Calculated properties

La3YSb4 [Cmmm] / WC / density of states N(E) averaged over approximately E_F ± 0.2 eV 0.137 states/eV per atom